Simulation summary

| Formula | Space group | Method | Remark | Result |
|---|---|---|---|---|
| CsRbKI3 | P2_1/m, no. 11 | r2SCAN+rVV10 | - | I 5p orbital occupancy per atom 5.8; centroid of the occupied I 5p PDOS (E_VBM = 0) -0.69 eV |
| Sr2PtAu3Zn4 | P-4m2, no. 115 | r2SCAN | - | mean Bader charge on strontium atoms 1.46 e; mean Bader charge on platinum atoms -1.04 e; mean Bader charge on gold atoms -1.03 e; mean Bader charge on zinc atoms 0.31 e |
| Pb4BiO4(PO4) | P-1, no. 2 | HSE06 | - | calculated min. direct gap 3.51 eV; calculated E_g (with SOC) 3.35 eV; calculated smallest direct gap including spin–orbit coupling (SOC) 3.38 eV |
| NbPt2 | I4/mmm, no. 139 | r2SCAN | metallic, and in good metals electrons carry most of the heat | ratio of bulk modulus to shear modulus 3.22; longitudinal sound velocity 4.68 km s⁻¹; transverse wave speed c_T 2.19 km s⁻¹; v_m 2.47 km s⁻¹; θ_D 290 K; κ_L,min 0.79 W/(m K) |
| C16H20N4O4 | P-1 | r2SCAN+rVV10 shifted to the HSE06 gap | - | n(0) 1.71; high-frequency dielectric constant 2.91; index of refraction n for 589 nm light 1.74; long-wavelength refractive-index anisotropy 0.230; birefringence Δn at 589 nm 0.264; Abbe number (ν_d) 26 |
| Sr3Mn2MoO9 | P-3m1, no. 164 | r2SCAN+U | - | EFG tensor eigenvalue V_zz for Mn -0.39 ×10²¹ V/m²; asymmetry parameter of the electric field gradient at Mn 0.00; magnitude of the Mn quadrupole coupling constant 3.07 MHz; highest Mn NQR frequency 0.922 MHz; EFG tensor eigenvalue V_zz for Mo 0.12 ×10²¹ V/m²; asymmetry parameter of the electric field gradient at Mo 0.00 |
| SrCd5Cl12 | C2/m, no. 12 | r2SCAN + spin-orbit coupling | - | spin-splitting energy ΔE (VB) 0.00 meV; valence-band spin-splitting coefficient α 0.00 eV Å; conduction-band spin splitting 0.00 meV; linear spin-splitting coefficient of the conduction band 0.00 eV Å |
| brownmillerite Ca2MnAlO5 | - | r2SCAN+U | - | wavelength of the reflectance dip 440 nm; reflectance at the dip minimum 7 % |
| BaSb2B4O12 | C2/c, no. 15 | r2SCAN shifted to the HSE06 gap | - | n(0) 1.72; high-frequency dielectric constant 2.95; index of refraction n for 589 nm light 1.74; long-wavelength refractive-index anisotropy 0.083; birefringence Δn at 589 nm 0.086; Abbe number (ν_d) 59 |
| Cr3FeIr12 | P4/mmm | r2SCAN | - | shortest Ir–Ir bond length 2.68 Å; Cr–Ir nearest-neighbor distance 2.69 Å; Fe–Ir nearest-neighbor distance 2.69 Å |
| Fe6GaGe | P4/mmm | r2SCAN | - | Fermi-level DOS projected onto Fe 3d orbitals (per eV per Fe atom) 0.42; Fermi-level DOS projected onto Ga 4s orbitals (per eV per Ga atom) 0.021; Fermi-level DOS projected onto Ga 4p orbitals (per eV per Ga atom) 0.32; Fermi-level DOS projected onto Ge 4s orbitals (per eV per Ge atom) 0.026; Fermi-level DOS projected onto Ge 4p orbitals (per eV per Ge atom) 0.42 |
| CsRbHgBr4 | P2_1/m, no. 11 | r2SCAN + spin-orbit coupling | - | spin-splitting energy ΔE (VB) 0.00 meV; valence-band spin-splitting coefficient α 0.00 eV Å; conduction-band spin splitting 0.00 meV; linear spin-splitting coefficient of the conduction band 0.00 eV Å |
| Ba2YAg3Bi4 | P-4m2, no. 115 | r2SCAN+rVV10 | - | DOS(E_F) 0.40 per eV per atom |
| K2NaLaBr6 | P21/c | r2SCAN+rVV10 | - | magnitude of the Na quadrupole coupling constant 0.394 MHz; highest Na NQR frequency 0.204 MHz; EFG tensor eigenvalue V_zz for La 1.29 ×10²¹ V/m²; asymmetry parameter of the electric field gradient at La 0.90; magnitude of the La quadrupole coupling constant 6.41 MHz; highest La NQR frequency 1.25 MHz |
| Ba6AsTe2Cl3 | C2/m | r2SCAN+rVV10 | - | calculated E_g (with SOC) 0.00 eV |
| LiYSeS | R3m, no. 160 | r2SCAN | - | E_above_hull 6 meV atom⁻¹; crystal binding energy relative to isolated atoms 4.83 eV per atom; density ρ 3.94 g/cm3 |